DFT results

[rev-vdW-DF2] HfZr2SiO8 (P-42m), lattice parameters set to HfZr2TiO8 values: calculated bandgap energy = 3.64 eV
[DFT-r2SCAN] AcBr2I (Cmcm), +3% [010] uniaxial strain (remark: without LO-TO splitting): ω_max(Γ) = 145 cm^-1
[DFT-HSE06] MoNiCu2 intermetallic (P4mm): density of states within about 0.2 eV of the Fermi energy = 0.504 states/eV per atom, mean Fermi velocity ⟨vF⟩ = 4.604 10⁵ m/s, G_VRH = 73.95 GPa, Young's modulus (Voigt–Reuss–Hill average) = 195.4 GPa, second-order elastic constant C11 = 346.0 GPa, second-order elastic constant C12 = 92.46 GPa
[DFT-r2SCAN] Cs2MgI4 (I4/mmm) (remark: without LO-TO splitting): ω_max(Γ) = 175 cm^-1
[rVV10] Bi4As2S3 (P-3m1): bulk modulus B = 45 GPa
[DFT-HSE06] Nb4CN3 (Pm): density of states within about 0.2 eV of the Fermi energy = 0.312 states/eV per atom
[DFT-PBEsol] V3PdCu intermetallic (I4mm): density of states within about 0.2 eV of the Fermi energy = 0.896 states/eV per atom, G_VRH = 59.44 GPa, Young's modulus (Voigt–Reuss–Hill average) = 162.3 GPa, second-order elastic constant C11 = 250.8 GPa, second-order elastic constant C12 = 182.4 GPa, second-order elastic constant C13 = 166.7 GPa
[evGW0@r2SCAN] Ba2YAsO6 (Fm-3m), lattice parameters set to Ba2ScAsO6 values: calculated lowest direct band-gap energy E_dir = 6.486 eV
[PET-MAD-S 1.6 (machine-learned potential)] WIr2In intermetallic (P4/mmm): ΔEf = -0.24 eV per atom
[r2SCAN+SOC] Ba2Au2Sn intermetallic (Immm), biaxial ε∥ = +3%, (100) plane: calculated bandgap energy = 0.00 eV
[DFT-r2SCAN] nickel hafnium nitride NiHfN2 (I4_1/amd) (remark: not the ground state; doubtful): volume per atom = 10.3 Å³/atom
[PET-MAD-S 1.6 (machine-learned potential)] SrAg2GaSn intermetallic (Imm2): bulk modulus B = 56 GPa